{"formula": "(101) surface of anatase TiO2, initially clean, following adsorption of 0.9 HF nm⁻²", "case": "surface area of 1.16 nm² per cell", "xc": "r²SCAN+rVV10", "remark": "from a provisional projection", "⟨ICOHP⟩ of F–Ti bonds, added F bound to 1 Ti [eV]": -5.78, "ICOBI-derived mean bond order of F–Ti bonds formed by added F having 1 Ti in the first coordination shell": 0.84}
{"formula": "TiN(111), with a full layer of O in the places of the next N, after adsorbing 19.4 F per nm²", "case": "surface area of 0.93 nm² per cell", "xc": "r²SCAN+rVV10", "remark": "a rebuilt layer, which a real surface needn't reach; from a provisional projection", "⟨ICOHP⟩ of F–Ti bonds, added F bound to 2 Ti [eV]": -3.25, "ICOBI-derived mean bond order of F–Ti bonds formed by added F having 2 Ti in the first coordination shell": 0.41}